Q: What does GGA-PBEsol give for polar orthorhombic (Pca21) HfO2 ((111) film at -3% biaxial strain, uniform polarization reversal with oxygen crossing the cation planes, through Pbcm) (remark: the same calculation in r2SCAN+rVV10 missed its lab check; real films switch at far lower fields)?
A: The forward intrinsic coercive field (maximum-slope estimate from the switching path) is 16.0 MV/cm and the ideal coercive field from the steepest point of the switching energy profile, backward is 16.0 MV/cm.

Task: estimate the r2SCAN+rVV10 result for Mg-doped polar orthorhombic Hf0.5Zr0.5O2 (Pca2₁) with Mg on 3.12% of cation sites and charge-compensating vacancies on 1.56% of O sites ((001) film at -2% biaxial strain, one quasi-random Zr16Hf15MgO63 cell, uniform polarization reversal with oxygen crossing the cation planes, through Pbcm) (remark: this method missed its lab check; real films switch at far lower fields).
Answer: forward intrinsic coercive field (maximum-slope estimate from the switching path) 17.5 MV/cm and ideal coercive field from the steepest point of the switching energy profile, backward 17.6 MV/cm

Q: What does GGA-PBEsol give for polar orthorhombic (Pca21) HfO2 with La on 6.25% of the cation sites and Ta on 6.25% of the cation sites (stress-free, one quasi-random Hf28La2Ta2O64 cell, uniform polarization reversal with oxygen crossing the cation planes, through Pbcm) (remark: the same calculation in r2SCAN+rVV10 missed its lab check; real films switch at far lower fields)?
A: The forward intrinsic coercive field (maximum-slope estimate from the switching path) is 18.3 MV/cm and the ideal coercive field from the steepest point of the switching energy profile, backward is 17.5 MV/cm.

Q: What does DFT-LDA give for Zr-doped Pca21 HfO2, 25% of cation sites, with (100)-layered dopants occupying adjacent cation planes in sequence (stress-free, Hf24Zr8O64 cell, uniform polarization reversal with the polar and spacer layers swapping roles) (remark: the same calculation in r2SCAN+rVV10 missed its lab check; another path to the same state is lower; real films switch at far lower fields)?
A: The forward intrinsic coercive field (maximum-slope estimate from the switching path) is 22.6 MV/cm and the ideal coercive field from the steepest point of the switching energy profile, backward is 22.6 MV/cm.

Q: What does r²SCAN give for titanium-doped ZrO2 in the polar Pca2_1 phase, Ti on 6.25% of cation sites ((111) film at 0% biaxial strain, one quasi-random Zr30Ti2O64 cell, uniform polarization reversal through the tetragonal structure) (remark: the same calculation in r2SCAN+rVV10 missed its lab check; real films switch at far lower fields)?
A: The forward intrinsic coercive field (maximum-slope estimate from the switching path) is 7.8 MV/cm and the ideal coercive field from the steepest point of the switching energy profile, backward is 9.4 MV/cm.

Q: What does r²SCAN give for polar orthorhombic (Pca21) HfO2 with Ni on 6.25% of the cation sites and compensating vacancies on 3.12% of the O sites (stress-free, one quasi-random Hf30Ni2O62 cell, uniform polarization reversal through the tetragonal structure) (remark: the same calculation in r2SCAN+rVV10 missed its lab check; the tetragonal structure is distorted; real films switch at far lower fields)?
A: The forward intrinsic coercive field (maximum-slope estimate from the switching path) is 25.7 MV/cm and the ideal coercive field from the steepest point of the switching energy profile, backward is 14.7 MV/cm.

Q: What does r2SCAN+rVV10 give for Sb-doped polar orthorhombic HfO2 (Pca2₁) with Sb on 18.8% of cation sites and charge-compensating vacancies on 4.69% of O sites (stress-free, one quasi-random Hf26Sb6O61 cell, uniform polarization reversal with oxygen crossing the cation planes, through Pbcm) (remark: this method missed its lab check; real films switch at far lower fields)?
A: The forward intrinsic coercive field (maximum-slope estimate from the switching path) is 17.5 MV/cm and the ideal coercive field from the steepest point of the switching energy profile, backward is 13.2 MV/cm.

Q: What does r²SCAN give for oxygen-deficient ferroelectric o-phase HfO2 (Pca2_1), uncompensated, O-site vacancy fraction 1.56% (stress-free, Hf32O63 cell, uniform polarization reversal through the tetragonal structure) (remark: the same calculation in r2SCAN+rVV10 missed its lab check; real films switch at far lower fields)?
A: The forward intrinsic coercive field (maximum-slope estimate from the switching path) is 19.2 MV/cm and the ideal coercive field from the steepest point of the switching energy profile, backward is 18.9 MV/cm.

Task: estimate the DFT-LDA result for Nb,N-codoped polar orthorhombic HfO2 (Pca2₁) with Nb on 3.12% of cation sites and N on 1.56% of anion sites (stress-free, one quasi-random Hf31NbO63N cell, uniform polarization reversal with the polar and spacer layers swapping roles) (remark: the same calculation in r2SCAN+rVV10 missed its lab check; another path to the same state is lower; real films switch at far lower fields).
Answer: forward intrinsic coercive field (maximum-slope estimate from the switching path) 21.2 MV/cm and ideal coercive field from the steepest point of the switching energy profile, backward 21.3 MV/cm

Q: What does r2SCAN+rVV10 give for oxygen-doped wurtzite GaN (6.25% of the anion sites) with 2.08% compensating cation vacancies (stress-free, Ga47N45O3 cell, uniform polarization reversal through the layered hexagonal structure) (remark: this method missed its lab check; real films switch at far lower fields)?
A: The forward intrinsic coercive field (maximum-slope estimate from the switching path) is 40.5 MV/cm and the ideal coercive field from the steepest point of the switching energy profile, backward is 40.5 MV/cm.

Task: estimate the DFT-LDA result for wurtzite GaN with Mg on 25% of the cation sites and Zr on 25% of the cation sites (stress-free, one quasi-random Ga24Mg12Zr12N48 cell, uniform polarization reversal through the layered hexagonal structure) (remark: the same calculation in r2SCAN+rVV10 missed its lab check; real films switch at far lower fields).
Answer: forward intrinsic coercive field (maximum-slope estimate from the switching path) 10.7 MV/cm and ideal coercive field from the steepest point of the switching energy profile, backward 11.7 MV/cm

Q: What does r2SCAN+rVV10 give for polar orthorhombic (Pca21) ZrO2 with Y on 3.12% of the cation sites and Nb on 3.12% of the cation sites (stress-free, one quasi-random Zr30YNbO64 cell, uniform polarization reversal with oxygen crossing the cation planes, through Pbcm) (remark: this method missed its lab check; real films switch at far lower fields)?
A: The forward intrinsic coercive field (maximum-slope estimate from the switching path) is 13.7 MV/cm and the ideal coercive field from the steepest point of the switching energy profile, backward is 13.8 MV/cm.